With PET-MAD-S 1.6 (machine-learned potential), we obtain for the lanthanum gallium silicide La$_{2}$GaSi$_{5}$ (Amm2, orthorhombic) a Debye temperature from elastic constants of 352.3 K.
With DFT (PBEsol), we obtain for TaNbGe (Pnma) a Debye temperature from elastic constants of 389.4 K.